Computed values

- aqueous cleavage of the Si-Cl bond of Si(OSiH3)3-Cl (a cluster model of SiO2 with leftover Cl) by water (helped by HF), 3 further explicit waters, etchant at 1 mol/L, associative path: ωB97M-V/SMD//B3LYP-D4 (remark: this method missed its lab check) gas-phase electronic contribution to the activation free energy at 25 °C -7.6 kJ/mol, continuum solvation contribution to the Gibbs energy of activation at 25 °C -12.2 kJ/mol, vibrational zero-point term in the activation Gibbs energy at T = 25 °C 11.2 kJ/mol, thermal enthalpy term ΔH‡_therm of the Gibbs energy of activation at 25 °C -1.5 kJ/mol, entropy term (-TΔS) of the free energy barrier at 25 °C 64.1 kJ/mol
- [Co(NH3)5(OH)]²⁺ in aqueous solution, octahedral, singlet: B3LYP-D4/C-PCM with no outer waters O-H bond distance (most positive H) 0.968 Å, ZPE 556.5 kJ/mol, CN_Co 6
- gaseous CoCl2(AsH3), name: (arsine)dichlorocobalt: B2GP-PLYP-D3(BJ)//ωB97X-D3(BJ) (remark: not checked against measurements) vertical ionization potential 9.48 eV, vertical electron affinity (VEA) 2.23 eV, EA_ad 2.41 eV, vertical detachment energy of the anion 2.63 eV
- SiMe3(NHSiMe3) adsorbed on hydroxylated wurtzite ZnO(10-10), with 3.0 terminal OH, 3.0 bridging OH and 3.0 H2O per nm², coverage 0.75 per nm², intact: r²SCAN+rVV10 minimum H-bond length, surface O-H···N (H···acceptor distance) 1.90 Å, maximum adsorption-induced Si–N bond length change 0.013 Å, maximum adsorption-induced N–H bond length change 0.011 Å
- O-site vacancy in amorphous quaternary In–Ga–Zn–O, In:Ga:Zn = 5:1:6, 162-atom sample no. 6, Fermi level at the conduction band minimum, against ½O2: DD-PBE0 (remark: a learned potential made the glass; not checked against measurements) E_f + Em (lowest formation energy, long-range migration barrier), q = +2 3.67 eV
- NiBi3 (Pnma, orthorhombic), r2SCAN structure, axes b < a < c: LAK (remark: without dispersion, so weakly bound layers or chains may lie too far apart) specific Sharvin conductance, (001) plane 0.246 ×10¹⁵ S/m², specific Sharvin conductance, (100) plane 0.221 ×10¹⁵ S/m², specific Sharvin conductance, (010) plane 0.448 ×10¹⁵ S/m², specific Sharvin conductance, (110) plane 0.421 ×10¹⁵ S/m², specific Sharvin conductance, (101) plane 0.232 ×10¹⁵ S/m², specific Sharvin conductance, (011) plane 0.429 ×10¹⁵ S/m²
- splitting of surface-bound SiCl2F into surface-bound SiClF and one chlorine adatom on the nickel/silicon-terminated (010) face of NiSi (b the shortest axis, c the longest): rev-vdW-DF2 dTS(Si-Cl), breaking bond 2.72 Å, imaginary frequency of the transition state (magnitude, rigid slab) 78 cm^-1, net Bader charge of the adsorbate at the transition state -0.66 e, ZPE(TS) − ZPE(reactant state) -0.02 eV
- bare TiSi2(001) in the C54 phase, reaction Hf(NMe2)4 → C8H23HfN4* + H* (by C-H scission; Hf(NMe2)4 = tetrakis(dimethylamido)hafnium) at a full inhibitor layer of acetylacetone (enol) (bound by Hacac → C5H7O2* + H*; 2.6 per nm²), 1.57 nm² cell: rev-vdW-DF2//r²SCAN+rVV10 (remark: not checked against measurements; other bonds change too; the slab has a lower form) ΔE, separated reactants → adsorbed products -0.25 eV
- gaseous SnMe2(NH2), name: amidodimethyltin: B2GP-PLYP-D3(BJ)//ωB97X-D3(BJ) (remark: not checked against measurements) vertical ionization potential 7.00 eV, adiabatic ionization energy 6.16 eV, vertical electron affinity (VEA) 0.96 eV, EA_ad 1.63 eV, vertical detachment energy of the anion 2.20 eV
- gas-phase dissociative ionization e⁻ + AlMe(OEt) → AlMe⁺ + OEt + 2 e⁻: PBE0-D3(BJ)//ωB97X-D3(BJ) (remark: not checked against measurements; a structure keeps a stray imaginary mode) thermochemical reaction threshold ΔE(0 K) 10.93 eV
- B/P co-doped amorphous silica (3 B and 2 P per 14 Si, Si28B6P4O75 supercell), reaction P-O + NH3 → P-NH2 + H-O of one molecule with one P-O bond, mean over 3 typical bonds: PBE0-D3(BJ) on r²SCAN+rVV10 geometries (remark: the same calculation in r2SCAN+rVV10 missed its lab check on reaction energies; the glass is a bond-switching model) reaction energy relative to the gas-phase molecule and the pristine glass (negative = exothermic) 0.03 eV
- CH4 + bare rutile TiO2(110) system, coverage 0.87 per nm², intact: ωB97M-V//r²SCAN+rVV10 (remark: depends on the slab's thickness) binding energy to the surface (negative if bound) -0.32 eV
- 180-degree domain wall lying in (010) in ferroelectric Pca21 ZrO2, with the tetragonal pattern reversed and the polar layers shifted by half a cell: LDA on r²SCAN+rVV10 geometries (remark: not checked against measurements) domain-wall energy 233 mJ/m², Eb for whole-wall migration by one step, oxygen staying within its cation tetrahedron 369.4 mJ/m²
- amorphous multicomponent oxide with In, Ga and Zn cations in a mole ratio of 1:1:4, O atom (bonded to 1 In, 1 Ga and 1 Zn; 3.71 Å from the defect) at interstitial H (charge -1; as H on metal; nearest metals Zn at 1.6 Å, Zn at 1.9 Å, Zn at 2.6 Å, Zn at 2.8 Å and Zn at 2.9 Å): r2SCAN (remark: such values missed their lab check; a learned potential made the glass; usually not the lowest form at this charge; includes a lasting rearrangement of the glass) ¹⁷O C_Q 4.57 MHz, quadrupolar asymmetry parameter ηQ 0.65
- bare Ru(0001), C atom (bonded to 3 H and C; one of 3 alike) of intact adsorbed tBuCOOH, coverage 0.99 per nm²: r²SCAN+rVV10 d_C-H 1.09 Å, C–C bond length 1.53 Å, perpendicular height above the outermost heavy atom of the adsorbate-free substrate 5.6 Å
- W-O bond breaking by OH⁻(aq) in WO3 modeled as a WO2(OH)-OWO2OH cluster, 6 further explicit waters, etchant at 1 mol/L, hydrolysis: ωB97M-V/SMD//B3LYP-D4 (remark: this method missed its lab check; the metal has fewer neighbors than in many solids, so may react far more easily than its film; the metal may hold too few waters; ωB97M-V's barriers on metals are below measured ones; forms with a further bridge, which can be much lower, were left out) gas-phase electronic contribution to the activation free energy at 25 °C 27.9 kJ/mol, continuum solvation contribution to the Gibbs energy of activation at 25 °C -3.4 kJ/mol, vibrational zero-point term in the activation Gibbs energy at T = 25 °C -7.5 kJ/mol, thermal enthalpy term ΔH‡_therm of the Gibbs energy of activation at 25 °C 0.4 kJ/mol, entropy term (-TΔS) of the free energy barrier at 25 °C -1.1 kJ/mol
- η2-CuAl: PBEsol (remark: not checked against measurements) specific Sharvin conductance, (001) plane 0.631 ×10¹⁵ S/m², specific Sharvin conductance, (100) plane 0.560 ×10¹⁵ S/m², specific Sharvin conductance, (010) plane 0.641 ×10¹⁵ S/m², specific Sharvin conductance, (110) plane 0.640 ×10¹⁵ S/m², specific Sharvin conductance, (101) plane 0.594 ×10¹⁵ S/m², specific Sharvin conductance, (011) plane 0.673 ×10¹⁵ S/m²
- gaseous Cu(hfac)(N2), hfac: hexafluoroacetylacetonato: PBE0-D3(BJ) electric dipole moment 2.92 D, E(HOMO) -7.41 eV, calculated E_LUMO − E_HOMO 4.87 eV, zero-point vibrational energy 197.1 kJ/mol, S°_298 530 J/(mol K), strongest infrared absorption peak, harmonic wavenumber 1196 cm^-1
- hydroxylated (001) face of monoclinic-phase HfO2 bearing 7.6 bridging OH groups per square nanometer, N atom (in C6H16HfN2; bonded to 2 C and Hf, and to Hf of the surface) of the adsorbed product of the step O-H* + O-Hf(NEtMe)3* → (O)2Hf(NEtMe)2* + HNEtMe (earlier: Hf(NEtMe)4 binds at O-H and loses NEtMe as HNEtMe), coverage 0.95 per nm²: PBEsol ΔSCF on r²SCAN+rVV10 geometries (remark: not checked against measurements; the product may have lower forms) EB(N 1s) − EB(N 1s of N bonded to 2 C and one Hf in gaseous TEMAH) 0.02 eV
- the gas-phase dissociative ionization e⁻ + Mg(NMe2)(OH) → Mg(NMe2)⁺ + OH + 2 e⁻: B2GP-PLYP-D3(BJ)//ωB97X-D3(BJ) (remark: not checked against measurements; a ground state's spin is unsure) thermochemical reaction threshold ΔE(0 K) 11.49 eV
- the gas-phase reaction Co(CO)3(NO) → Co(CO)3 + NO: a collision-limit estimate on ωB97M(2)//PBE0-D3(BJ) with Lindemann falloff (remark: not checked against measurements; far from the other functionals) log₁₀ kub (s⁻¹), upper bound at T = 300 °C and p(N2) = 100 Pa -10.5
- parallel bilayer of boron phosphide on WS2 in AbA Ca stacking, sites lettered from the bottom, anions in capitals, strained to a common lattice: RPA@PBEsol on r²SCAN+rVV10 geometries (remark: not checked against measurements; sensitive to the layer spacing, which this method didn't relax) energy relative to AbA Bc stacking 32.84 meV per unit cell
- gas-phase dissociative electron attachment e⁻ + Ta(NtBu)Cl → TaCl⁻ + NtBu: B2GP-PLYP-D3(BJ)//ωB97X-D3(BJ) (remark: not checked against measurements; includes a large, rough spin-orbit shift) thermochemical reaction threshold ΔE(0 K) 5.14 eV
- wurtzite Ga0.67Sc0.33N(0001) capacitor with Mo-terminated MoN(0001) electrodes under short-circuit boundary conditions, 8 cation planes thick, ordered alloy with zigzag chains of the rarer cation, NiAs-type MoN strained to fit the film, single domain, planes counted from the interface that the polarization points away from: r²SCAN+rVV10 (remark: not checked against measurements; an interface reacted) average cation charge from Bader analysis in cation layer 1 1.04 e, average cation charge from Bader analysis in cation layer 2 1.66 e, average cation charge from Bader analysis in cation layer 3 1.70 e, average cation charge from Bader analysis in cation layer 4 1.70 e, average cation charge from Bader analysis in cation layer 5 1.70 e, average cation charge from Bader analysis in cation layer 6 1.70 e